With r²SCAN ΔSCF on r²SCAN+rVV10 geometries, we obtain for an O atom (bonded to C) of intact adsorbed CO2 on clean (100) surface of silicon with p(2×2) ordering of buckled dimers (coverage = 0.85/nm2) (remark: less sure, as electrons probably drifted into a level that the hole pulls down) an O 1s core-level binding energy (CLBE, from the surface's pre-adsorption vacuum level, aligned to one measured peak) of 536.13 eV.

Calculations on the gas-phase reaction Co(CO)4 → Co(CO)3 + CO with ωB97M-V//PBE0-D3(BJ) (remark: this method missed its lab check; unsure, as CCSD(T) disagrees) yield a Δ_rH(298 K) of 104.3 kJ/mol.